Computed values

orthorhombic LaPdAg2 (space group Cmcm) by r2SCAN => room-temperature resistivity 26.0 μΩ-cm
C14 LuMg2 (space group P63/mmc) by r2SCAN => room-temperature resistivity 25.0 μΩ-cm
fluorite-type CoSi2 by r2SCAN => room-temperature resistivity 9.0 μΩ-cm; vs measured: resistivity = 15 μΩ cm (single crystal, 298 K, high residual resistivity from defects)
tetragonal YIrSi3 (space group I4mm) by PBEsol + SOC => room-temperature resistivity 27.0 μΩ-cm
tetragonal Ho2Pd2Pb (space group P4/mbm) by r2SCAN => room-temperature resistivity 27.0 μΩ-cm
quadruple perovskite CaMn3V4O12 by PBEsol => room-temperature resistivity 86.0 μΩ-cm
1T-RhTe2 (space group P-3m1) by PBEsol + SOC => room-temperature resistivity 27.0 μΩ-cm
monoclinic Pt3Si by PBEsol + SOC => room-temperature resistivity 37.0 μΩ-cm
orthorhombic MoPt (space group Pmma) by r2SCAN => room-temperature resistivity 18.0 μΩ-cm
orthorhombic CoPd (space group Cmcm) by PBEsol => room-temperature resistivity 3.6 μΩ-cm
orthorhombic CaNiGe2 (space group Cmcm) by r2SCAN => room-temperature resistivity 22.0 μΩ-cm
hexagonal ThTc2 (space group P6_3/mmc) by PBEsol + SOC => room-temperature resistivity 63.0 μΩ-cm
orthorhombic TmCoSi2 (space group Cmcm) by r2SCAN => room-temperature resistivity 21.0 μΩ-cm
La3Te2S (space group P-3m1) by r2SCAN => room-temperature resistivity 45.0 μΩ-cm
orthorhombic Sc6InS4 (space group Cmcm) by r2SCAN => room-temperature resistivity 96.0 μΩ-cm
Co5Ni (space group Amm2) by PBEsol => room-temperature resistivity 2.6 μΩ-cm
orthorhombic MnIr5 (space group Cmmm) by PBEsol => room-temperature resistivity 11.0 μΩ-cm
LaZn2Al2 (space group I4/mmm) by r2SCAN => room-temperature resistivity 14.0 μΩ-cm
orthorhombic NdPtAl (space group Pnma) by r2SCAN => room-temperature resistivity 62.0 μΩ-cm
tetragonal CaMnSb2 (space group P4/nmm) by PBEsol => room-temperature resistivity 36.0 μΩ-cm
Heusler Ni2HfGa by PBEsol + SOC => room-temperature resistivity 58.0 μΩ-cm
tetragonal LaRh2Sn2 (space group P4/nmm) by r2SCAN => room-temperature resistivity 42.0 μΩ-cm
alpha-V2C by r2SCAN => room-temperature resistivity 50.0 μΩ-cm
HfZr2N3 (space group P-3m1) by r2SCAN => room-temperature resistivity 17.0 μΩ-cm